Ca2SnO4 in Pbam, (100) surface, 8.6 Å film
functional: LDA
surface energy γ: 1.90 J m⁻²

guanajuatite (bismuth(III) selenide), (0 0 1) surface plane, 22.9 Å film
functional: PBE+D4
remark: doubtful: it includes the strain energy of another functional's geometry
surface energy γ: 0.42 J m⁻²

ordered GaSe0.5S0.5 (1 0 0) surface in Pmn21, orthorhombic, 9.3 Å film
functional: LDA
remark: doubtful: it includes the strain energy of another functional's geometry
surface energy γ: 0.70 J m⁻²

VMoN2 (11-20) surface in P63/mmc, hexagonal, 5.6 Å film
functional: r2SCAN
surface energy γ: 2.75 J m⁻²